First-principles data

cubic Ca₆O₈Ru (Fm3̄m), 99Ru Mössbauer spectrum; r2SCAN; isomeric shift of ruthenium referred to Ru metal -0.34 mm/s; quadrupole coupling eQV_zz at the Ru site 1.32 mm/s; Vzz(Ru) 17.1 ×10²¹ V/m²; Ru quadrupolar asymmetry parameter ηQ 0.00
tetragonal AlHfRuSc (P4mm), 99Ru Mössbauer spectrum; r2SCAN; isomeric shift of ruthenium referred to Ru metal -0.06 mm/s; quadrupole coupling eQV_zz at the Ru site 0.06 mm/s; Vzz(Ru) 0.76 ×10²¹ V/m²; Ru quadrupolar asymmetry parameter ηQ 0.00
orthorhombic B₂RuSc (Pnma), 99Ru Mössbauer spectrum; r2SCAN; isomeric shift of ruthenium referred to Ru metal -0.12 mm/s; quadrupole coupling eQV_zz at the Ru site 0.46 mm/s; Vzz(Ru) 5.94 ×10²¹ V/m²; Ru quadrupolar asymmetry parameter ηQ 0.68
monoclinic Ba₂O₂RuSe₂ (C2/m), 99Ru Mössbauer spectrum; r2SCAN; isomeric shift of ruthenium referred to Ru metal -0.39 mm/s; quadrupole coupling eQV_zz at the Ru site -0.48 mm/s; Vzz(Ru) -6.20 ×10²¹ V/m²; Ru quadrupolar asymmetry parameter ηQ 0.19
tetragonal AlPdRuTi (P4mm), 99Ru Mössbauer spectrum; r2SCAN; isomeric shift of ruthenium referred to Ru metal -0.22 mm/s; quadrupole coupling eQV_zz at the Ru site -0.17 mm/s; Vzz(Ru) -2.14 ×10²¹ V/m²; Ru quadrupolar asymmetry parameter ηQ 0.00
tetragonal AcGe₂IrRu (I4̄m2), 99Ru Mössbauer spectrum; r2SCAN; isomeric shift of ruthenium referred to Ru metal -0.53 mm/s; quadrupole coupling eQV_zz at the Ru site -0.13 mm/s; Vzz(Ru) -1.67 ×10²¹ V/m²; Ru quadrupolar asymmetry parameter ηQ 0.00
Y3Ru2Au (P4/mmm), 99Ru Mössbauer spectrum; r2SCAN; isomeric shift of ruthenium referred to Ru metal -0.15 mm/s; quadrupole coupling eQV_zz at the Ru site 0.23 mm/s; Vzz(Ru) 2.95 ×10²¹ V/m²; Ru quadrupolar asymmetry parameter ηQ 0.00
rhombohedral Al₄Ni₂PtRu (R3̄m), 99Ru Mössbauer spectrum; r2SCAN; isomeric shift of ruthenium referred to Ru metal -0.28 mm/s; quadrupole coupling eQV_zz at the Ru site -0.31 mm/s; Vzz(Ru) -4.06 ×10²¹ V/m²; Ru quadrupolar asymmetry parameter ηQ 0.00
BaRu2Si2 (I4/mmm), 99Ru Mössbauer spectrum; r2SCAN; isomeric shift of ruthenium referred to Ru metal -0.36 mm/s; quadrupole coupling eQV_zz at the Ru site 0.69 mm/s; Vzz(Ru) 8.93 ×10²¹ V/m²; Ru quadrupolar asymmetry parameter ηQ 0.00
orthorhombic CuO₄Ru (Pnc2), 99Ru Mössbauer spectrum; r2SCAN; isomeric shift of ruthenium referred to Ru metal 0.13 mm/s; quadrupole coupling eQV_zz at the Ru site -1.05 mm/s; Vzz(Ru) -13.6 ×10²¹ V/m²; Ru quadrupolar asymmetry parameter ηQ 0.13
tetragonal Ru₂TaTi₃ (P4/mmm), 99Ru Mössbauer spectrum; r2SCAN; isomeric shift of ruthenium referred to Ru metal 0.04 mm/s; quadrupole coupling eQV_zz at the Ru site -0.05 mm/s; Vzz(Ru) -0.63 ×10²¹ V/m²; Ru quadrupolar asymmetry parameter ηQ 0.00
orthorhombic Ga₄PdRuY₂ (Amm2), 99Ru Mössbauer spectrum; r2SCAN; isomeric shift of ruthenium referred to Ru metal -0.33 mm/s; quadrupole coupling eQV_zz at the Ru site -0.19 mm/s; Vzz(Ru) -2.43 ×10²¹ V/m²; Ru quadrupolar asymmetry parameter ηQ 0.14
Mg2RuSi2 (C2/m), 99Ru Mössbauer spectrum; r2SCAN; isomeric shift of ruthenium referred to Ru metal -0.26 mm/s; quadrupole coupling eQV_zz at the Ru site -0.33 mm/s; Vzz(Ru) -4.22 ×10²¹ V/m²; Ru quadrupolar asymmetry parameter ηQ 0.91
orthorhombic AgBa₂O₆Ru (Pmmn), 99Ru Mössbauer spectrum; r2SCAN; isomeric shift of ruthenium referred to Ru metal 0.32 mm/s; quadrupole coupling eQV_zz at the Ru site 0.65 mm/s; Vzz(Ru) 8.36 ×10²¹ V/m²; Ru quadrupolar asymmetry parameter ηQ 0.14
cubic CoMnRuSn (F4̄3m), 99Ru Mössbauer spectrum; r2SCAN; isomeric shift of ruthenium referred to Ru metal -0.44 mm/s; quadrupole coupling eQV_zz at the Ru site 0.17 mm/s; Vzz(Ru) 2.15 ×10²¹ V/m²; Ru quadrupolar asymmetry parameter ηQ 0.00
monoclinic Cs₂O₄RbRu (C2), 99Ru Mössbauer spectrum; r2SCAN; isomeric shift of ruthenium referred to Ru metal 0.26 mm/s; quadrupole coupling eQV_zz at the Ru site 0.09 mm/s; Vzz(Ru) 1.11 ×10²¹ V/m²; Ru quadrupolar asymmetry parameter ηQ 0.07
tetragonal Ga₁₂La₂Ru (P4/nbm), 99Ru Mössbauer spectrum; r2SCAN; isomeric shift of ruthenium referred to Ru metal -0.37 mm/s; quadrupole coupling eQV_zz at the Ru site -0.02 mm/s
monoclinic Ba₂CoO₆Ru (C2/m), 99Ru Mössbauer spectrum; r2SCAN; isomeric shift of ruthenium referred to Ru metal 0.02 mm/s; quadrupole coupling eQV_zz at the Ru site 0.31 mm/s; Vzz(Ru) 3.95 ×10²¹ V/m²; Ru quadrupolar asymmetry parameter ηQ 0.55
orthorhombic Ca₃Ru (Cmcm), 99Ru Mössbauer spectrum; r²SCAN+rVV10; isomeric shift of ruthenium referred to Ru metal -0.12 mm/s; quadrupole coupling eQV_zz at the Ru site -0.14 mm/s; Vzz(Ru) -1.79 ×10²¹ V/m²; Ru quadrupolar asymmetry parameter ηQ 0.20
cubic Ru₄ScY (F4̄3m), 99Ru Mössbauer spectrum; r2SCAN; isomeric shift of ruthenium referred to Ru metal 0.17 mm/s; quadrupole coupling eQV_zz at the Ru site -0.14 mm/s; Vzz(Ru) -1.81 ×10²¹ V/m²; Ru quadrupolar asymmetry parameter ηQ 0.00
monoclinic B₄Ir₅Ru (C2/m), 99Ru Mössbauer spectrum; r2SCAN; isomeric shift of ruthenium referred to Ru metal -0.35 mm/s; quadrupole coupling eQV_zz at the Ru site 0.25 mm/s; Vzz(Ru) 3.17 ×10²¹ V/m²; Ru quadrupolar asymmetry parameter ηQ 0.48
monoclinic CrCuO₆Ru (Cc), 99Ru Mössbauer spectrum; r2SCAN; isomeric shift of ruthenium referred to Ru metal 0.17 mm/s; quadrupole coupling eQV_zz at the Ru site -0.20 mm/s; Vzz(Ru) -2.61 ×10²¹ V/m²; Ru quadrupolar asymmetry parameter ηQ 0.81
orthorhombic Ru₂ScSi (Cmcm), 99Ru Mössbauer spectrum; r2SCAN; isomeric shift of ruthenium referred to Ru metal -0.27 mm/s; quadrupole coupling eQV_zz at the Ru site -0.35 mm/s; Vzz(Ru) -4.47 ×10²¹ V/m²; Ru quadrupolar asymmetry parameter ηQ 0.71
rhombohedral Ni₁₅Ru₂Y₂ (R3̄m), 99Ru Mössbauer spectrum; r2SCAN; isomeric shift of ruthenium referred to Ru metal -0.06 mm/s; quadrupole coupling eQV_zz at the Ru site 0.55 mm/s; Vzz(Ru) 7.15 ×10²¹ V/m²; Ru quadrupolar asymmetry parameter ηQ 0.00